First-principles data

- Ag2GaBS4 in I-4, #82: GGA-PBEsol harmonic average of the effective mass of holes over crystal directions 0.761 mₑ, Voigt–Reuss–Hill shear modulus 23.22 GPa, Hill-averaged Young's modulus 63.90 GPa, second-order elastic constant C11 115.4 GPa, second-order elastic constant C12 75.51 GPa
- CrF5 in Pbcm, #57, oxygen substitutional on fluorine (site 3 of 4), 1-in-20 replacement: r²SCAN+rVV10 net spin magnetization integrated over the cell 3 μB, largest on-site spin moment 0.879 μB
- AgAl3In2Se8 in P-4, #81: r²SCAN ΔH_f -0.81 eV atom⁻¹
- ordered Mg0.5Cd1.5Hf2Pt3 in Pm, #6: HSE average volume per atom 19.0 Å³ per atom
- RhCoCu2Al6 in P3m1, #156, (11-20)-oriented surface, d_slab = 8.1 Å: HSE (remark: doubtful) DOS within ~0.2 eV of E_F 0.345 states/eV per atom
- Fe5Co6Al, (001) film, about 12 Å thick ({110} on the underlying cubic axes), with Ir for the outermost Co: GGA-PBEsol avg. NN distance r_NN 2.424 Å, thickness d from the bottommost to the topmost atom 10.45 Å, nearest-neighbour distance from a substitution site to the rest of the slab 2.435 Å
- Hf2TaPt9 in P4/mmm, #123, neutral vacant hafnium site, cell size N_atoms = 24: HSE DOS within ~0.4 eV of E_F 0.307 states/eV per atom
- Al2B6P2Sb5As in Cm, #8: optPBE-vdW DOS within ~0.4 eV of E_F 0.114 states/eV per atom